Simulation summary

Within r2SCAN+rVV10//rev-vdW-DF2, Ru(EtCp)(dmpd) adsorbed on Ru(10-15) precovered with 5.9 NH per nm² (1.69 nm² cell, dmpd: 2,4-dimethylpentadienyl) (remark: the same calculation in rev-vdW-DF2 missed its lab check on clean surfaces; the layer rearranges into a higher form than its reference, and a lower one may exist; the search may have missed a lower arrangement of the layer) is found to have a binding energy to the surface (negative if bound) of -2.38 eV and a change in adsorbate binding energy from the clean surface (positive = weakened, negative = strengthened) of 2.32 eV.
MgCp2 adsorbed on GaN(0001), with NH2 on three in four of the top Ga atoms and NH3 on the rest (intact molecule, surface coverage 0.95 nm^-2) was studied in HSE06-D3//r2SCAN+rVV10 (remark: not checked against measurements; the slab has an unscreened polarization field), where its ΔE_ads (negative means binding) equals -0.55 eV.
XeF2-adsorbed hydroxylated wurtzite ZnO(0001) slab with 5.6 bridging OH/nm² (intact molecule, surface coverage 0.92 nm^-2) was studied in HSE06-D3//r2SCAN+rVV10 (remark: not checked against measurements; the slab has an unscreened polarization field; at best metastable, as a reacted form is lower in r2SCAN+rVV10), where its ΔE_ads (negative means binding) equals -0.44 eV.
CH3CH(CH3)OH adsorbed on the Si/Ti termination of Ti5Si3(0001) was studied in rev-vdW-DF2 (remark: this method missed its lab check; the program warned about an electronic state), where its binding energy to the surface (negative if bound) equals -1.21 eV and its E_form (ref. CH4(g), H2O(g), H2(g)) equals 0.92 eV.
SiMe2(NMe2)2 adsorbed on bare monoclinic HfO2(001) (intact molecule, surface coverage 0.95 nm^-2) was studied in rev-vdW-DF2//r2SCAN+rVV10 (remark: not checked against measurements; the surface is metastable, as it has a lower form; a bond of the surface opens), where its ΔE_ads (negative means binding) equals -1.63 eV.
Al(CH3)2F/NiAl(100) (Al-terminated) was studied in RPBE//rev-vdW-DF2 (remark: the same calculation in rev-vdW-DF2 missed its lab check; some starts fell apart, so it may be short-lived), where its binding energy to the surface (negative if bound) equals -1.16 eV and its ΔE_f [Al(s), CH4(g), HF(g), H2(g) reference] equals -1.12 eV.
Within r2SCAN+rVV10//rev-vdW-DF2, MoBr4 on the Si-terminated tetragonal MoSi2(112) surface at an initial Br coverage of 6.5 atoms/nm² (slab cell with a surface area of 1.24 nm²) (remark: the same calculation in rev-vdW-DF2 missed its lab check on clean surfaces; the surface itself rearranges; the layer has a lower arrangement that the search missed) is found to have a binding energy to the surface (negative if bound) of -0.54 eV.
Cu(P(CH3)3)(acac) adsorbed on Al-terminated θ-CuAl2(001) precovered with 2.7 CH3CH(CH2)CH3 per nm² (1.83 nm² cell, acac: acetylacetonate) was studied in rev-vdW-DF2 (remark: this method missed its lab check on clean surfaces; the surface itself rearranges; a bond is so stretched that an adsorbate may be little more than its pieces; the layer rearranges into a higher form than its reference, and a lower one may exist; an adsorbed state may be short-lived; it may split as it lands; the search may have missed a lower arrangement of the layer), where its binding energy to the surface (negative if bound) equals -3.65 eV and its change in adsorbate binding energy from the clean surface (positive = weakened, negative = strengthened) equals 0.07 eV.
SiH3CH3 on the Co/Si-terminated (100) facet of CoSi after preadsorption of 1.9 Cp rings per nm² (slab cell with a surface area of 1.56 nm²) was studied in RPBE//rev-vdW-DF2 (remark: the same calculation in rev-vdW-DF2 missed its lab check on clean surfaces; it may split as it lands), where its binding energy to the surface (negative if bound) equals -0.46 eV.
Within rev-vdW-DF2, SiH2Cl2 adsorbed on Si-terminated C54-TiSi2(111) precovered with 1.7 C6H6 per nm² (1.82 nm² cell) (remark: this method missed its lab check on clean surfaces; it may split as it lands) is found to have a binding energy to the surface (negative if bound) of -0.71 eV.
Within r2SCAN+rVV10//rev-vdW-DF2, H2O* on Al/Co-terminated CoAl(110) precovered with 13.2 O*/nm² (slab cell with a surface area of 0.91 nm²) (remark: the same calculation in rev-vdW-DF2 missed its lab check on clean surfaces; the surface itself rearranges; the energy of spin polarization is rev-vdW-DF2's; the layer rearranges into a higher form than its reference, and a lower one may exist; may include a further rebuilding of the surface; the slab's lower magnetic state isn't used) is found to have a binding energy to the surface (negative if bound) of -2.45 eV and a change in adsorbate binding energy from the clean surface (positive = weakened, negative = strengthened) of -1.97 eV.
Within r2SCAN+rVV10//rev-vdW-DF2, chd adsorbed on Mo(110) precovered with 1.7 C6H6 per nm² (1.75 nm² cell, chd: 1,3-cyclohexadiene) (remark: the same calculation in rev-vdW-DF2 missed its lab check on clean surfaces) is found to have a binding energy to the surface (negative if bound) of -2.85 eV.
SiH3Cl/Si-terminated NbSi2(10-12) with an Br precoverage of 6.5 nm⁻² (slab cell with a surface area of 1.53 nm²) was studied in rev-vdW-DF2 (remark: this method missed its lab check on clean surfaces; the surface itself rearranges), where its binding energy to the surface (negative if bound) equals -0.29 eV.
PtCl2(CO)2* on Si-terminated PtSi(011) (b < a < c) at a preadsorbed Cl coverage of 5.7 nm⁻² (slab cell with a surface area of 1.58 nm²) was studied in RPBE//rev-vdW-DF2 (remark: the same calculation in rev-vdW-DF2 missed its lab check on clean surfaces), where its binding energy to the surface (negative if bound) equals 0.17 eV.
Within r2SCAN+rVV10//rev-vdW-DF2, WOF4 adsorbed on Si-terminated tetragonal WSi2(112) precovered with 18.5 W per nm² (1.24 nm² cell) (remark: the same calculation in rev-vdW-DF2 missed its lab check on clean surfaces; an adsorbed state may be short-lived; it may split as it lands; the layer is metastable) is found to have a binding energy to the surface (negative if bound) of -6.36 eV.
dicobalt hexacarbonyl tert-butylacetylene adsorbed on bare Si0.5Ge0.5(100), with buckled dimers (p(2×2)) (coverage 0.41 per nm², intact) was studied in RPBE-D3//r2SCAN+rVV10 (remark: the same calculation in r2SCAN+rVV10 missed its lab check; partly dissociated, with a bond stretched by over 18%; one random arrangement of the alloy), where its ΔE_ads (negative means binding) equals -1.96 eV.
pyridine adsorbed on GaAs(100)-(2×2), ending in As-S pairs (coverage 0.78 per nm², intact) was studied in rev-vdW-DF2//r2SCAN+rVV10 (remark: not checked against measurements), where its ΔE_ads (negative means binding) equals -0.78 eV.
TaF5 adsorbed on Al-terminated Al3Ta(110) precovered with 5.0 C2H5 per nm² (1.4 nm² cell) was studied in optB88-vdW//rev-vdW-DF2 (remark: the same calculation in rev-vdW-DF2 missed its lab check on clean surfaces; the layer rearranges into a higher form than its reference, and a lower one may exist), where its binding energy to the surface (negative if bound) equals -0.83 eV and its change in adsorbate binding energy from the clean surface (positive = weakened, negative = strengthened) equals 1.51 eV.
Within ωB97M-V//r2SCAN+rVV10, CH4 adsorbed on Ge(111), with one Cl on each top Ge atom (coverage 0.80 per nm², intact) (remark: not checked against measurements) is found to have a ΔE_ads (negative means binding) of -0.11 eV.
Within r2SCAN+rVV10, HCOOH/Al(111), clean surface (intact molecule, surface coverage 0.91 nm^-2) (remark: this method missed its lab check) is found to have a ΔE_ads (negative means binding) of -1.00 eV.
Within rev-vdW-DF2//r2SCAN+rVV10, Ti(OiPr)4 adsorbed on hydroxylated rutile SnO2(110), with 4.7 terminal OH and 4.7 bridging OH per nm² (intact molecule, surface coverage 0.58 nm^-2) (remark: not checked against measurements; depends on the slab's thickness; at best metastable, as a reacted form is lower in r2SCAN+rVV10) is found to have a ΔE_ads (negative means binding) of -1.25 eV.
Within optB88-vdW//rev-vdW-DF2, EtCpH on Ir(100) (EtCpH: 1-ethylcyclopentadiene) (remark: the same calculation in rev-vdW-DF2 missed its lab check) is found to have a binding energy to the surface (negative if bound) of -3.03 eV and an E_form using CH4 gas and H2 gas as references of 4.05 eV.
Within optB88-vdW//rev-vdW-DF2, NiCl2 on Ni-terminated δ-Ni2Si(100) (b < a < c setting) with 7.6 CH3 nm⁻² preadsorbed (slab cell with a surface area of 1.05 nm²) (remark: the same calculation in rev-vdW-DF2 missed its lab check on clean surfaces; the search may have missed a lower arrangement of the layer) is found to have a binding energy to the surface (negative if bound) of -1.50 eV and a change in adsorbate binding energy from the clean surface (positive = weakened, negative = strengthened) of 2.29 eV.
Within RPBE-D3//r2SCAN+rVV10, O3 adsorbate on β-phase Si3N4(0001) with 6.0 Cl and 6.0 NH per nm² (intact molecule, surface coverage 0.67 nm^-2) (remark: not checked against measurements; at best metastable, as a reacted form is lower in r2SCAN+rVV10) is found to have a ΔE_ads (negative means binding) of -0.09 eV.
MeSH adsorbed on bare monoclinic ZrO2(-111) (intact molecule, surface coverage 0.75 nm^-2) was studied in RPBE-D3//r2SCAN+rVV10 (remark: not checked against measurements; at best metastable, as a reacted form is lower in r2SCAN+rVV10), where its ΔE_ads (negative means binding) equals -0.89 eV.
Within optB88-vdW//rev-vdW-DF2, Al(Me-amd)Cl2 adsorbed on Al/Cu-terminated η2-CuAl(001) (axes b < c < a) (Me-amd: N,N'-dimethylacetamidinate) (remark: the same calculation in rev-vdW-DF2 missed its lab check) is found to have a binding energy to the surface (negative if bound) of -2.18 eV and a formation energy (reference states: Al(s), CH4(g), NH3(g), HCl(g), H2(g)) of -1.59 eV.
Within rev-vdW-DF2, the SiHCl3 adsorbate on the NiSi(111) slab with mixed Ni–Si termination and a pre-existing adlayer of 1.7 CH2CHCH2 units per nm² (slab cell with a surface area of 1.16 nm²) (remark: this method missed its lab check on clean surfaces) is found to have a binding energy to the surface (negative if bound) of -0.44 eV and a change in adsorbate binding energy from the clean surface (positive = weakened, negative = strengthened) of -0.04 eV.
Within ωB97M-V//r2SCAN+rVV10, AlMe2(OiPr) adsorbed on fluorinated bixbyite Y2O3(111), with 3.1 bridging F per nm² (intact molecule, surface coverage 0.52 nm^-2) (remark: not checked against measurements; counts from the monomer, though the vapour can be largely dimers) is found to have a ΔE_ads (negative means binding) of -3.46 eV.
Within rev-vdW-DF2//r2SCAN+rVV10, N2O on fluorinated cubic bixbyite In2O3(111) with F_br at 3.4 nm⁻² (intact molecule, surface coverage 0.56 nm^-2) (remark: not checked against measurements) is found to have a ΔE_ads (negative means binding) of -0.32 eV.
Within r2SCAN+rVV10, acetylacetone (enol) adsorbed on Cu(100), with half a layer of Cl in fourfold hollows (c(2×2)) (intact molecule, surface coverage 0.99 nm^-2) (remark: not checked against measurements) is found to have a ΔE_ads (negative means binding) of -0.46 eV.
hexafluorobutadiene adsorbed on Si(111), with one Cl on each top Si atom (intact molecule, surface coverage 0.87 nm^-2) was studied in HSE06-D3//r2SCAN+rVV10 (remark: not checked against measurements), where its ΔE_ads (negative means binding) equals -0.27 eV.
CHCCHO(ads) on Rh(100) was studied in optB88-vdW//rev-vdW-DF2 (remark: the same calculation in rev-vdW-DF2 missed its lab check), where its binding energy to the surface (negative if bound) equals -3.88 eV and its E_form (ref. CH4(g), H2O(g), H2(g)) equals 2.90 eV.